First-principles data

compound & symmetry & case & method & remark & result & expt. \\
\hline
orthorhombic Cs$_2$O & Pnnm, orthorhombic & - & r²SCAN & - & magnetic moment per atom 0.00 μB per atom & - \\
tetragonal Ti$_2$WO$_6$ & P4$_2$/mnm, tetragonal & - & r²SCAN & - & mass per unit volume 6.48 g/cm3; E$_{hull}$ (compound itself excluded from the hull) 61 meV per atom; energy of cohesion 6.68 eV/atom & - \\
Hg5O4F2 & P-1 & no spin & r2SCAN+D4 & - & calculated direct gap E$_g$^dir 1.60 eV & - \\
monoclinic Ca$_3$WO$_6$ & P2$_1$/c, monoclinic & - & r2SCAN+U & - & calculated direct gap E$_g$^dir 3.97 eV & - \\
PuNb2O6 & Pmc21 & - & r²SCAN & - & largest local moment 4.51 Bohr magnetons; μ_0M_s 0.00 T; magnitude of the spin polarization at the Fermi level 0.0 %; energy by which FM order is favored over the best competing order -4 meV per magnetic atom & - \\
Al7Se10 & R32 & - & HSE & - & ΔH$_f$ -0.98 eV/atom & - \\
monoclinic Pd$_3$F$_8$ & C2/m, monoclinic & - & r²SCAN & - & largest local moment 1.19 Bohr magnetons; μ_0M_s 0.00 T & - \\
monoclinic KYbSi$_2$O$_6$ & C2/c, monoclinic & - & r²SCAN & - & largest local moment 0.94 Bohr magnetons; μ_0M_s 0.00 T; energy by which FM order is favored over the best competing order -1 meV per magnetic atom & - \\
trigonal ZrCl & P$\bar{3}$m1, trigonal & - & LDA & - & ΔH$_f$ -1.46 eV/atom & ZrCl (R-3m): formation enthalpy = -63 kcal/mol, or -1.37 eV/atom (single crystal, 298.15 K) \\
orthorhombic WO$_3$ & Pnma, orthorhombic & - & r2SCAN+rVV10 & - & bulk elastic modulus 78 GPa & WO3 (P21/c): bulk modulus = 27 GPa \\
triclinic Mn$_4$F$_{15}$ & P1, triclinic & - & r2SCAN+U & the magnetic order is undecided & largest local moment 3.19 Bohr magnetons; μ_0M_s 0.64 T; energy by which FM order is favored over the best competing order 0.0 meV per magnetic atom & - \\
tetragonal Sr$_2$BiH & P4/mmm, tetragonal & - & r²SCAN & - & magnetic moment per atom 0.00 μB per atom & - \\
tetragonal LaMnC & P4$_2$/nnm, tetragonal & - & r²SCAN & - & calculated energy band gap 0.00 eV & - \\
orthorhombic Mg$_2$SiN$_3$ & Cmc2$_1$, orthorhombic & - & r²SCAN & - & ΔH$_f$ -0.96 eV/atom & - \\
rhombohedral Cs$_2$Pd$_3$Tl$_5$ & R$\bar{3}$m, rhombohedral & - & r²SCAN & - & ΔH$_f$ -0.25 eV/atom & - \\
tetragonal WNCl$_3$ & P4$_2$nm, tetragonal & - & HSE & - & calculated energy band gap 2.84 eV & - \\
CsAgCd2I6 & P21 & - & r2SCAN+rVV10 & - & average volume per atom 40.8 Å3/atom & - \\
orthorhombic LaIr$_3$Si$_2$ & Cccm, orthorhombic & - & r²SCAN & - & ΔH$_f$ -1.02 eV/atom & - \\
LaAlF6 & Fm-3m & - & r²SCAN & - & average volume per atom 17.7 Å3/atom & - \\
TmAgTe2 & P-3m1 & - & HSEsol & 4f moments left out & magnetic moment per atom 0.00 μB per atom & - \\
rhombohedral Rb$_5$I$_3$BrCl & R3m, rhombohedral & - & a learned potential, quasi-harmonic to first order, on a structure that the potential relaxed and DFT didn't & - & direction-averaged linear CTE at 300 K (MLIP) 34.7 ppm/°C; Grüneisen parameter γ at 300 K (MLIP) 1.52; thermal pressure coefficient at 300 K from a machine-learning potential 1.43 MPa/K; a-axis CTE at 300 K (MLIP) 35.4 ppm/°C; b-axis CTE at 300 K (ML potential) 35.4 ppm/°C; MLIP-predicted c-axis CTE at 300 K 33.2 ppm/°C & - \\
monoclinic AlTaO$_4$ & P2$_1$/c, monoclinic & - & r²SCAN & - & mass per unit volume 7.27 g/cm3; E$_{hull}$ (compound itself excluded from the hull) 64 meV per atom; energy of cohesion 6.96 eV/atom & AlTaO4 (alumotantite, Pbcn): density = 7.47 g/cm³ \\
monoclinic CuHgO$_2$ & P2$_1$/c, monoclinic & - & r²SCAN & - & ΔH$_f$ -0.54 eV/atom & - \\
rhombohedral RbSb(BO$_3$)$_2$ & R$\bar{3}$m, rhombohedral & - & r²SCAN & - & ΔH$_f$ -2.16 eV/atom & - \\